Simulation summary

(0 1 0)-oriented AsPd2Te surface (P2_1/c), 9.7 Å thick film
functional: PBEsol
specific surface energy: 0.8 J m-2

(1 0 0)-oriented Mg2MnSe3 surface (Imm2), 6.3 Å thick film
functional: HSE06
remark: not the ground state
specific surface energy: 0.5 J m-2

(1 0 0)-oriented ThCr2Si2-type GdIr2Si2 surface, 8.1 Å thick film
functional: r2SCAN
remark: not the ground state
specific surface energy: 2.2 J m-2

(1 1 0)-oriented Mg3Ni4Sc surface (P4/mmm), 8.7 Å thick film
functional: MACE-MPA-0 (machine-learned potential)
specific surface energy: 1.2 J m-2

(1 0 0)-oriented Cd3S3Se2Zn2 surface (Imm2), 6.0 Å thick film
functional: PET-MAD-S 1.6 (machine-learned potential)
specific surface energy: 0.5 J m-2

HgZn3Se4 (P3m1), (11-20) surface, 6.1 Å film
functional: HISS
remark: doubtful: it includes the strain energy of another functional's geometry
specific surface energy: 0.3 J m-2

(0 0 1)-oriented Au6BiSn2 surface (C2/c), 14.0 Å thick film
functional: r2SCAN
specific surface energy: 0.4 J m-2

(1 0 1)-oriented RuSb2Y surface (P4/nmm), 11.8 Å thick film
functional: r2SCAN
specific surface energy: 1.0 J m-2

(10-10)-oriented Bi2Ca3Sb surface (P6_3/mcm), 14.3 Å thick film
functional: vdW-DF-cx
remark: doubtful: it includes the strain energy of another functional's geometry
specific surface energy: 0.8 J m-2

(1 0 0)-oriented HfMoO4 surface (Cmmm), 10.0 Å thick film
functional: PET-OMat-S (machine-learned potential)
specific surface energy: 1.2 J m-2

La3GeS2 (Immm), (001) surface, 12.5 Å film
functional: PBEsol
specific surface energy: 0.9 J m-2

(0 0 1)-oriented CSi3 surface (Cmcm), 10.0 Å thick film
functional: PBEsol
specific surface energy: 1.5 J m-2

(1 0 1)-oriented Ga10PdSr2 surface (I4/mmm), 12.9 Å thick film
functional: vdW-DF2
remark: doubtful: it includes the strain energy of another functional's geometry
specific surface energy: 0.4 J m-2

(0 0 1)-oriented MgO4Ru surface (P2/c), 10.1 Å thick film
functional: r2SCAN
specific surface energy: 1.1 J m-2

(11-20)-oriented As2C2Nb3Ti surface (P3m1), 4.9 Å thick film
functional: PBEsol
specific surface energy: 2.5 J m-2

(1 0 0)-oriented Hf4Se surface (I-42d), 16.5 Å thick film
functional: optB88-vdW
remark: doubtful: it includes the strain energy of another functional's geometry
specific surface energy: 1.7 J m-2

(0 1 0)-oriented Br5Fr2Na3 surface (C2/m), 7.0 Å thick film
functional: PET-MAD-S 1.6 (machine-learned potential)
specific surface energy: 0.2 J m-2

CaAu2GaGe (P4/nmm), (100) surface, 8.6 Å film
functional: r2SCAN+SOC
specific surface energy: 0.9 J m-2

(1 1 0)-oriented F6KRb2Rh surface (Fm-3m), 6.3 Å thick film
functional: HSE06
specific surface energy: 0.3 J m-2

MnPd8 (I4/mmm), (110) surface, 11.6 Å film
functional: mBEEF
remark: doubtful: it includes the strain energy of another functional's geometry
specific surface energy: 1.4 J m-2

(11-20)-oriented BaCu2Si2Sr surface (P-3m1), 6.1 Å thick film
functional: HSE06
remark: doubtful: it includes the strain energy of another functional's geometry
specific surface energy: 0.8 J m-2

YScCu2 (P4/mmm), (110) surface, 9.4 Å film
functional: r2SCAN
specific surface energy: 1.2 J m-2

Nb5S2 (I4/mmm), (110) surface, 11.8 Å film
functional: SCAN+rVV10
remark: doubtful: it includes the strain energy of another functional's geometry
specific surface energy: 1.8 J m-2

Y5Ir4Ni (P4/mmm), (101) surface, 9.8 Å film
functional: r2SCAN
specific surface energy: 1.9 J m-2